Calculated properties

When In substituting for Ga at an undissociated basal screw dislocation in gallium mononitride (P6₃mc, no. 186) (Burgers vector 1/3⟨11-20⟩, line along ⟨11-20⟩, core structure: shuffle set, in the middle of a six-membered ring, one defect per 12.7 Å of line) is calculated with dielectric-dependent r2SCAN hybrid on r2SCAN geometries (remark: the same calculation in r2SCAN missed its lab check in Si), the dislocation binding energy of the defect with charge 0, positive if attractive is 0.82 eV.
When substitutional Ti on the C site at the 30° Shockley partial dislocation in carbon (Fd3̄m, no. 227) (Burgers vector 1/6⟨112⟩, line along ⟨110⟩, glide plane (111), core structure: glide set, with its core atoms paired along the line, one defect per 10.1 Å of line) is calculated with HSE06 on r2SCAN geometries (remark: the same calculation in r2SCAN missed its lab check in Si), the Eb to the dislocation (Eb > 0 attractive), EF − E_VBM = 0.07 eV is 3.89 eV and the Eb to the dislocation (Eb > 0 attractive), EF − E_VBM = 5.13 eV is 4.94 eV.